Computed values

We ran r2SCAN on the AuCs4K2 (107) surface (I4/mmm, tetragonal) and found that its surface energy is 0.08 J/m².

We ran r2SCAN+rVV10 on the GeLa (041) surface (Cmcm, orthorhombic) and found that its surface energy is 1.06 J/m².

We ran r2SCAN on the OPdTi3 (100) surface (I4/mcm, tetragonal) and found that its surface energy is 2.02 J/m².

When the (11-20) surface of Lu8Y7BiO24 (P-3m1) is calculated with r2SCAN, the surface energy is 1.31 J/m².

We ran r2SCAN on the O4PbZr (010) surface (P2/c, monoclinic) and found that its surface energy is 1.00 J/m².

We ran r2SCAN on the BaCuLaTe3 (100) surface (Pnma, orthorhombic) and found that its surface energy is 0.44 J/m².

We ran r2SCAN on the Al2B2Mn3 (061) surface (Cmmm, orthorhombic) and found that its surface energy is 1.70 J/m².

When the GaPSZn (01-18) surface (R3m, rhombohedral) is calculated with r2SCAN, the surface energy is 0.73 J/m².